Simulation summary

According to GGA-PBE, a neutral Zr-on-Nb antisite (Zr_Nb) in hexagonal ZrNbN₂ in P6̄m2, hexagonal (36-atom simulation cell, with respect to the elemental phases) has a formation energy E_f of -1.15 eV.